SG4 gives the (100) surface plane of orthorhombic PdZr2Si2 (Immm) (film thickness 3.8 Å) (remark: doubtful: it includes the strain energy of another functional's geometry) a surface energy of 2.36 J m⁻². HSE gives the (110) surface plane of tetragonal Cu3Ag7 (P4/mmm) (film thickness 8.1 Å) (remark: doubtful: it includes the strain energy of another functional's geometry) a surface energy of 0.96 J m⁻². BLYP predicts that the (010) surface plane of orthorhombic MgTe (magnesium telluride) (Pmmn) (film thickness 21.0 Å) has a surface energy of 0.19 J m⁻². r²SCAN gives the (11-20) surface plane of hexagonal Hg2Ca (P6/mmm) (film thickness 12.2 Å) a surface energy of 0.81 J m⁻². r²SCAN+rVV10 gives the (110) surface plane of tetragonal NiRh8 (I4/mmm) (film thickness 11.3 Å) a surface energy of 2.97 J m⁻². EAM (force field) gives the (100) surface plane of tetragonal Pd3Pt (I4/mmm) (film thickness 5.8 Å) a surface energy of 1.80 J m⁻². r²SCAN+rVV10 predicts that the (010) surface plane of orthorhombic Al2CuPd2Y3Mg (Amm2) (film thickness 12.3 Å) has a surface energy of 1.66 J m⁻². GGA-PBEsol predicts that the (110) surface plane of monoclinic NbVO4 (C2/m) (film thickness 11.0 Å) has a surface energy of 0.80 J m⁻². r²SCAN predicts that the (110) surface plane of Heusler AlNi2V (film thickness 10.1 Å) has a surface energy of 2.11 J m⁻². r²SCAN gives the (10-10) surface plane of trigonal K2RbI3 (P-3m1) (film thickness 13.1 Å) a surface energy of 0.30 J m⁻². GGA-PBEsol predicts that the (101) surface plane of tetragonal PtRh4Ti5 (P4/mmm) (film thickness 5.7 Å) has a surface energy of 2.43 J m⁻². r²SCAN+SOC predicts that the (010) surface plane of triclinic NbZr3Hf (P-1) (film thickness 7.0 Å) (remark: doubtful: it includes the strain energy of another functional's geometry) has a surface energy of 1.67 J m⁻².